Simulation summary

r2SCAN ΔSCF gives the Cu_i–N_O pair in monoclinic HfO2 in P21/c (charge 0, on the O site with 4 Hf at 2.14 to 2.25 Å, atom: Cu with 3 O at 1.90 to 2.40 Å, 1 N at 1.92 Å and 5 Hf at 2.56 to 2.83 Å, part of the defect) (remark: such values missed their lab check, which had only other elements) a Cu 2p core-level shift with respect to Cu_Hf in the -3 charge state of 3.12 eV, an initial-state contribution to the Cu 2p core-level shift relative to substitutional Cu on the Hf site in charge state -3 of 3.77 eV and a final-state screening term in ΔEB(Cu 2p) relative to Cu_Hf(q = -3) of -0.65 eV.

PBEsol ΔSCF on r2SCAN geometries predicts that the Cu_i–Zn_Al pair in α-Al2O3 in R-3c (charge 0, atom: Cu with 6 O at 2.00 to 2.14 Å and 2 Al at 2.17 to 2.31 Å, part of the defect) (remark: such values missed their lab check, which had only other elements) has a Cu 2p core-level shift with respect to Cu_Al in the -2 charge state of 2.37 eV.